[DFT-r2SCAN] InGaZnO4 quenched into the amorphous state at 270 K ps⁻¹, O atom (neighbours Zn at 1.93 Å (which has 4 O), In at 2.09 Å (4 O), In at 2.13 Å (5 O); 2.8 Å from the defect) at an O vacancy (charge +1; the missing O was bonded to 2 In and 1 Ga; nearest metals Ga at 2.0 Å, In at 2.3 Å, In at 2.6 Å, Zn at 2.8 Å and In at 3.1 Å) (remark: a learned potential made the glass; this form is never the stable one in HSE06): s-projected atomic spin population (PAW sphere) = 0.005 electrons, p-orbital spin population in the atom's PAW sphere = 0.038 electrons
[r²SCAN+rVV10] amorphous phase of Ta2O5, one N2 molecule, at one supercell's bottleneck, with a closest N–O contact of 2.43 Å and its centre 2.17 Å from the nearest atom of the empty host (remark: not checked against measurements; a learned potential made the glass; what the saddle joins is unconfirmed; the top is approximate, as no saddle converged): permeation barrier (highest point on the lowest-barrier path through the glass, relative to the free gas) = 2.58 eV, ETS − E_min for diffusion (TS: highest point of the easiest path through the glass, min: lowest-energy site) = 2.35 eV, change in the permeation barrier due to zero-point motion = 0.07 eV
[PBEsol ΔSCF on r²SCAN+rVV10 geometries] clean m-ZrO2(-111), Cl atom (bonded to 2 Zr of the surface) of reacted SiCl4 (split into Cl3Si (on O and Zr) and Cl (on Zr)), coverage = 0.75/nm2 (remark: its lab check passed, but had no case like this; other products may be lower): Cl 2p3/2 XPS binding energy referred to the vacuum level of the surface before adsorption and calibrated to a single measured peak = 203.34 eV
[DFT (LDA)] wurtzite GaN co-doped with Ca (25% of cation sites) and Si (25% of cation sites), single-domain, fully relaxed Ga24Ca12Si12N48 supercell, one special quasi-random structure (remark: not checked against measurements): piezoelectric constant e33 = 1.33 C m⁻², piezoelectric constant e31 = -0.38 C m⁻², piezoelectric constant e15 = -0.22 C m⁻², effective e31 of a clamped film = -0.96 C m⁻²
[r²SCAN ΔSCF] diamond cubic Si [#227], substitutional Pd dopant, charge 0, atom: Si with 3 Si at 2.30 to 2.39 Å and 1 Pd at 2.34 Å, 2.3 Å from the defect (remark: such values missed their lab check; the ground state's spin is unsure; one k-point can split like atoms by about 0.3 eV; the frozen core may make Si's shifts 10 to 20% too large): binding-energy shift of the Si 2p photoemission peak from its position in the defect-free material = -0.66 eV, initial-state Si 2p binding-energy shift with respect to the pristine crystal = -0.47 eV, final-state contribution to the Si 2p core-level shift relative to the perfect crystal = -0.19 eV
[PBE0-D3(BJ)/SMD//B3LYP-D4 with 12 explicit outer waters] the aqueous equilibrium [Fe(NH3)(H2O)5]³⁺ ⇌ [Fe(NH3)(OH)(H2O)4]²⁺ + H⁺ (remark: the same calculation in ωB97M-V/SMD missed its lab check; the method's mean absolute error on like measurements is 2.2 log units): −log Ka at 25 °C = 0.6
[rev-vdW-DF2] SiCl surface species on tetragonal MoSi2(110) with Mo and Si in the outermost layer (remark: this method missed its lab check): ΔEf (vs. SiH4(g), HCl(g), H2(g)) = -1.57 eV
[harmonic transition-state theory on r²SCAN+rVV10//rev-vdW-DF2] reaction Al(CH3CH(CH2)CH3)(dmap)* → Al(CH3CH(CH2)CH3)* + dmap* on Al/Ni-terminated NiAl(110), dmap: 1-dimethylamino-2-propoxide (remark: the same calculation in rev-vdW-DF2 missed its lab check on barriers; the saddle has no imaginary mode on a rigid slab; a much lower path may exist; DFT didn't follow the whole path): log10(kf/s⁻¹) at 200 °C = -1.8, log10(kf/s⁻¹) at 300 °C = 0.8, log10(kf/s⁻¹) at 400 °C = 2.7, log₁₀(k_−1/s⁻¹), reverse step, per site with θ = 1 for each reacting adsorbate, T = 300 °C = 7.2